Simulation summary

Mo5Ag (C2/m) was studied in BEEF-vdW, where its average DOS within approximately ±0.4 eV of the Fermi level equals 0.713 states/eV per atom.
Within DFT-r2SCAN, La substituting for Sr in SrAuSbSe3 (P21/m) (1 in 4) is found to have an average DOS within approximately ±0.4 eV of the Fermi level of 0.150 states/eV per atom.
Within DFT-PBEsol, Ru is found to have an average DOS within approximately ±0.4 eV of the Fermi level of 0.787 states/eV per atom.
Within DFT-r2SCAN, a neutral titanium vacancy (Vac_Ti) (site 1 of 2) in triclinic ZrTi2VS8 (#2) (cell size N_atoms = 36) is found to have an average DOS within approximately ±0.4 eV of the Fermi level of 0.341 states/eV per atom, a total spin magnetic moment of the cell of 0.000 Bohr magnetons and a largest single-site spin moment (m_max) of 0.000 Bohr magnetons.
Within DFT-HSE06, Mg2CdY3Cu3 (Amm2) is found to have an average DOS within approximately ±0.4 eV of the Fermi level of 0.647 states/eV per atom and a highest Γ-point phonon frequency of the simulation cell of 251.8 cm-1.
Within HSE12s, nickel on the cobalt site (NiCo) in Heusler TaCo2Al (1 out of 16) is found to have an average DOS within approximately ±0.4 eV of the Fermi level of 0.249 states/eV per atom, a spin polarisation of the electronic states near the Fermi level of -16.70 %, a total spin magnetic moment of the cell of 19.79 Bohr magnetons and a largest single-site spin moment (m_max) of 1.745 Bohr magnetons.
A neutral C vacancy (next to 3 Hf and 3 Ta) in HfTa3C2As2 (P3m1) (32-atom cell) was studied in MVS, where its average DOS within approximately ±0.4 eV of the Fermi level equals 0.313 states/eV per atom.
cubic NbMnRuIr (#216) was studied in DFT-PBEsol, where its average DOS within approximately ±0.4 eV of the Fermi level equals 0.498 states/eV per atom, its spin polarisation of the electronic states near the Fermi level equals 24.66 % and its largest single-site spin moment (m_max) equals 3.698 Bohr magnetons.
Within r²SCAN+rVV10, manganese on the germanium site (MnGe) in β-MoGe2 (1 out of 18) is found to have an average DOS within approximately ±0.4 eV of the Fermi level of 0.280 states/eV per atom, a spin polarisation of the electronic states near the Fermi level of 26.53 %, a total spin magnetic moment of the cell of 3.607 Bohr magnetons and a largest single-site spin moment (m_max) of 3.936 Bohr magnetons.
Neutral antisite silicon on the germanium sublattice (SiGe) in hexagonal Ti3Ni3Ge2Si (#189) (cell size N_atoms = 27) was studied in optB86b-vdW, where its average DOS within approximately ±0.4 eV of the Fermi level equals 0.728 states/eV per atom.
A neutral indium vacancy (VIn) in tetragonal In2CuMnS4 (#121) (cell size N_atoms = 32) was studied in mBEEF, where its average DOS within approximately ±0.4 eV of the Fermi level equals 0.177 states/eV per atom, its spin polarisation of the electronic states near the Fermi level equals -35.19 %, its total spin magnetic moment of the cell equals 19.52 Bohr magnetons and its largest single-site spin moment (m_max) equals 4.399 Bohr magnetons.
Within DFT (LDA), Sr substituting for Mo in gamma-MoC (P-6m2) (1 in 18) is found to have an average DOS within approximately ±0.4 eV of the Fermi level of 0.392 states/eV per atom.